Computed values

Gallium substituting for carbon in 3C-SiC (F-43m) (defect density 1e20 cm-3, +2 charge state, 3 unpaired spins, electron-phonon scattering not included) was studied in PBEsol (partly with r2SCAN force constants) + T-matrix and Boltzmann transport (remark: the same calculation in r2SCAN missed its lab check on dopants that give free carriers; leaves out scattering by the defect's spin or reorientation; may not be converged in the phonon mesh; from a small supercell, whose images affect the defect strongly), where its lattice thermal conductivity at 300 K (with only the defect's mass change) equals 226 W/(m K).